Computed values

r2SCAN+U+rVV10 run on PdNiKBr6 [C2] finished: total magnetic moment per atom = 0.00 μB/atom
r2SCAN+rVV10 run on PuCe2Rb3Te6 [C2/m] finished: total magnetic moment per atom = 0.25 μB/atom
r²SCAN run on Ba8Ag2AuN [P2/m] finished: total magnetic moment per atom = 0.05 μB/atom
r²SCAN run on BaSr14La [P4/mmm] finished: total magnetic moment per atom = 0.05 μB/atom
r²SCAN run on Ir5Co4 [I4/mmm] finished: total magnetic moment per atom = 0.00 μB/atom
r²SCAN run on FeCrB [C2/m] finished: total magnetic moment per atom = 0.00 μB/atom
r2SCAN+U run on rutile-type VF2 finished: total magnetic moment per atom = 0.00 μB/atom
r²SCAN run on AlMn3Zr2 [C2/m] finished: total magnetic moment per atom = 0.00 μB/atom
r2SCAN+rVV10 run on Mo2CrSe2S4 [R3m] finished: total magnetic moment per atom = 0.00 μB/atom
r2SCAN+U+rVV10 run on CoSbO2Br [P21/m] finished: total magnetic moment per atom = 0.00 μB/atom
r2SCAN+U run on Mo2TaLiO6 [R3] finished: total magnetic moment per atom = 0.00 μB/atom
r²SCAN run on Ag2Cs3F7 [I4/mmm] finished: total magnetic moment per atom = 0.00 μB/atom
r²SCAN run on Na3Ca2TcO6 [C2/m] finished: total magnetic moment per atom = 0.17 μB/atom
r²SCAN run on Cd3Zr5 [P4/mmm] finished: total magnetic moment per atom = 0.07 μB/atom
r²SCAN run on SrSi [Immm] finished: total magnetic moment per atom = 0.04 μB/atom
r2SCAN+rVV10 run on Na3CePu2Se6 [C2/m] finished: total magnetic moment per atom = 0.00 μB/atom
r²SCAN run on InPuOS2 [P4/nmm] finished: total magnetic moment per atom = 0.92 μB/atom
r²SCAN run on Cu2PuO2(PO4)2 [C2/m] finished: total magnetic moment per atom = 0.00 μB/atom
r²SCAN run on Os2KRbO8 [I-4m2] finished: total magnetic moment per atom = 0.17 μB/atom
r²SCAN run on InNi2Sc8 [C2/m] finished: total magnetic moment per atom = 0.00 μB/atom
r2SCAN+U run on WNaRb2F6 [Fm-3m] finished: total magnetic moment per atom = 0.30 μB/atom
r²SCAN run on La2InGe [Amm2] finished: total magnetic moment per atom = 0.25 μB/atom
r2SCAN+U run on Ruddlesden-Popper Co2Sr3O7 finished: total magnetic moment per atom = 0.50 μB/atom
r²SCAN run on Au4Ni3 [I4/mmm] finished: total magnetic moment per atom = 0.17 μB/atom
r2SCAN+rVV10 run on MnN2F2 [C2/m] finished: total magnetic moment per atom = 1.00 μB/atom
r²SCAN run on CoMnZrHf [P4mm] finished: total magnetic moment per atom = 0.00 μB/atom
r²SCAN run on FeCr3Ta4 [Pmmm] finished: total magnetic moment per atom = 0.18 μB/atom
r2SCAN+rVV10 run on ThGdKTe6 [Amm2] finished: total magnetic moment per atom = 0.78 μB/atom
r²SCAN run on KAc2IrO8 [P2/m] finished: total magnetic moment per atom = 0.00 μB/atom
r2SCAN+rVV10 run on Eu2SI2 [R-3m] finished: total magnetic moment per atom = 2.80 μB/atom
r²SCAN run on Al4Y5 [C2/m] finished: total magnetic moment per atom = 0.14 μB/atom
r²SCAN run on URb2Te3O12 [R-3m] finished: total magnetic moment per atom = 0.00 μB/atom